Calculated properties

According to r2SCAN+rVV10, one Cl atom on free-standing graphene with a divacancy whose 4 rim atoms each carry one H (at its landing spot on the sheet) has a max. harmonic vib. freq. of the guest (frozen host) of 270 cm-1, a guest harmonic frequency ω (mode 2 in descending order, sheet held rigid) of 130 cm-1 and a 3rd highest harmonic vibrational frequency of the guest (sheet fixed) of 125 cm-1.
At the r2SCAN+rVV10 level, one C atom on free-standing graphene with a six-carbon vacancy (one hexagon) functionalized with 6 H atoms, one per rim carbon (at its landing spot on the sheet) shows a max. harmonic vib. freq. of the guest (frozen host) of 1520 cm-1, a guest harmonic frequency ω (mode 2 in descending order, sheet held rigid) of 576 cm-1 and a 3rd highest harmonic vibrational frequency of the guest (sheet fixed) of 379 cm-1.
According to r2SCAN+rVV10, one S atom on free-standing monolayer 1H-WS2 with one S vacancy in the upper face (at the transition state for passing through) (remark: bonds of the sheet break open; the guest pulls one of the sheet's atoms from its place; changing places with one of the sheet's atoms may be far easier) has a max. harmonic vib. freq. of the guest (frozen host) of 542 cm-1, a guest harmonic frequency ω (mode 2 in descending order, sheet held rigid) of 469 cm-1 and a 3rd highest guest frequency from a partial Hessian with the sheet frozen, negative if imaginary of -175 cm-1.
According to r2SCAN+rVV10, one Br atom on free-standing graphene with a divacancy (at its landing spot on the sheet) (remark: within the noise) has a guest harmonic frequency ω (mode 2 in descending order, sheet held rigid) of 83 cm-1 and a 3rd highest harmonic vibrational frequency of the guest (sheet fixed) of 69 cm-1.